We ran rev-vdW-DF2 on Ru(acac)3 adsorbed on Ru(10-15) precovered with 5.9 CO per nm² (1.69 nm² cell, acac: acetylacetonate) and found that its net atoms-in-molecules (AIM) charge of the adsorbate is -0.82 e, its ΔΦ (after minus before adsorption) is -2.39 eV and its highest adsorbate normal-mode frequency (harmonic approximation) is 3123 cm⁻¹.

We ran rev-vdW-DF2 on Rh(cyclo[CCHCHCHCH])(ads) on rhodium (100) (remark: an adsorbate's ring lies on the surface, and has nearly left its metal) and found that its net atoms-in-molecules (AIM) charge of the adsorbate is -0.26 e, its work-function difference between the surface with and without the adsorbate, one adsorbate per 1.16 nm² is -0.74 eV and its highest adsorbate normal-mode frequency (harmonic approximation) is 3080 cm⁻¹.

When CH3CH2O adsorbed on Mo(110) precovered with 2.3 (EtCp) per nm² (1.75 nm² cell) is calculated with rev-vdW-DF2, the net atoms-in-molecules (AIM) charge of the adsorbate is -0.64 e, the ΔΦ (after minus before adsorption) is -0.06 eV and the highest adsorbate normal-mode frequency (harmonic approximation) is 3048 cm⁻¹.

We ran rev-vdW-DF2 on surface-bound Ir(CF<sub>3</sub>C(O)CC(CF<sub>3</sub>)O)(CO)<sub>2</sub> on iridium (100) and found that its net atoms-in-molecules (AIM) charge of the adsorbate is -0.86 e, its work-function difference between the surface with and without the adsorbate, one adsorbate per 1.86 nm² is 0.15 eV and its highest adsorbate normal-mode frequency (harmonic approximation) is 2034 cm⁻¹.